| formula | symmetry | case | theory | remark | result |
|---|---|---|---|---|---|
| C1 N1 Ti2 | I4_1/amd | Cl_i, another low site, Cl takes a site of N and pushes that atom out, Cl next to 6 Ti and 7 C and 4 N, one N atom moved from its own site to a site of C, host C displaced off the lattice sites, 0.03 Å from the nearest ideal N site | r2SCAN | not checked against measurements; the lowest interstitial has a host atom off its site, which may take a high barrier to reach; the small cell strains the interstitial, raising its energy | energy relative to r2SCAN's most stable site (Cl next to 6 Ti, 8 N and 1 C, host C displaced off the lattice sites), without zero-point energy 0.10 eV |
| TiAlN2 | I41/amd | interstitial Br, another low site, Br takes a site of N and pushes that atom out, Br next to 3 Al and 3 Ti and 11 N, host N displaced off the lattice sites, 0.10 Å from the nearest ideal N site | r2SCAN+rVV10 on rescaled r2SCAN geometries | not checked against measurements; the small cell strains the interstitial, raising its energy | energy relative to r2SCAN's most stable site (Br next to 3 Al, 3 Ti and 8 N, host N displaced off the lattice sites), without zero-point energy 0.06 eV |
| B2 Ti1 | P6/mmm | N_i, another low site, N next to 2 B and 3 Ti, 1.61 Å from the nearest ideal B site | r2SCAN+rVV10 on rescaled r2SCAN geometries | not checked against measurements | E − E_min, E_min being r2SCAN's most stable N site (2 B neighbours, host B off its ideal sites), without zero-point correction 0.06 eV |
| C1 Ta2 | P-3m1 | Cl_i, another low site, Cl takes a site of C and pushes that atom out, Cl next to 6 Ta, host C displaced off the lattice sites, 0.01 Å from the nearest ideal C site | r2SCAN+rVV10 on rescaled r2SCAN geometries | not checked against measurements; the lowest interstitial has a host atom off its site, which may take a high barrier to reach | relative energy above the r2SCAN lowest-energy site, where Cl has 6 Ta nearest neighbors and host C atoms are relaxed off their lattice sites, no ZPE 0.03 eV |
| N1 Ta2 | P-31m | He_i, another low site, He next to 4 Ta and 3 N, 1.44 Å from the nearest ideal Ta site | PBEsol on rescaled r2SCAN geometries | not checked against measurements | E − E_ref (no ZPE, ref. = most stable site in r2SCAN, with He adjacent to 3 Ta + 3 N) 0.25 eV |